Computed values

Crystal & Space group & Functional & Theoretical band gap [eV] \\
\hline
tetragonal Ti-Ta-Ni-Au compound TiTaNiAu & No. 99 & TASK & 0.00 \\
tetragonal Mg-Ir-Zn compound MgIrZn2 & No. 139 & HISS+SOC & 0.00 \\
monoclinic iridium bromide (IrBr3) & No. 12 & hybrid DFT (HSE06) & 2.76 \\
Ru3Ir2NiAl2 & P4/mmm & HISS & 0.00 \\